Q: What does rev-vdW-DF2//r2SCAN+rVV10 give for the reaction Hf(NMe2)4 → Hf(NMe2)3* + NMe2* (Hf(NMe2)4 = tetrakis(dimethylamido)hafnium) at a full inhibitor layer of p-toluidine (bound by toluidine → C7H8N* + ½ H2; 2.0 per nm²) on clean tungsten (110) surface (1.48 nm² cell) (remark: not checked against measurements; other bonds change too; the inhibitors move aside, over an unknown barrier)?
A: The ΔE_r for forming the adsorbed products from the non-interacting reactants is -0.26 eV.

Task: estimate the optB88-vdW//r2SCAN+rVV10 result for the reaction O-H* + Ru(EtCp)(NC4H4) → O-Ru(NC4H4)* + EtCpH (Ru(EtCp)(NC4H4) = (ethylcyclopentadienyl)(pyrrolyl)ruthenium) on OH-terminated amorphous Al2O3 (7.2 OH nm⁻²) (1.11 nm² cell) (remark: not checked against measurements; one patch of a glass that a learned potential made; the slab has a lower form).
Answer: ΔE_r for forming the adsorbed products from the non-interacting reactants -0.18 eV, ΔE_rxn (separated reactants → separated products) 1.63 eV, E(separated products) − E(separated reactants), with the surface annealed 1.28 eV and energy cost of desorbing the volatile by-product 1.80 eV

Q: What does optB88-vdW//r2SCAN+rVV10 give for the reaction N-H* + MoCl5 → N-MoCl4* + HCl at a full inhibitor layer of benzoic acid (bound by PhCOOH + NH2* → C7H5O2* + NH3; 4.3 per nm²) on a-Si3N4 with an areal density of 4.3 per nm² for NH2 and 4.3 per nm² for NH (1.16 nm² cell) (remark: not checked against measurements; its edge-sharing tetrahedra may be unusually reactive; one patch of a glass that a learned potential made; the by-product is still bonded; the slab has a lower form)?
A: The reaction energy from separated reactants to an intermediate with the byproduct still bound is 1.50 eV.

Task: estimate the RPBE//rev-vdW-DF2 result for the dissociation step O2(a) → 2 O(a) over Ir(111) with an acac surface density of 3.1 nm⁻² (1.61 nm² cell, acac: acetylacetonate) (remark: not checked against measurements; the layer rearranges into a lower form than its reference; an adsorbed state may be short-lived; the layer has a lower arrangement that the search missed; the search may have missed a lower arrangement of the layer).
Answer: reaction energy with each species adsorbed separately -2.16 eV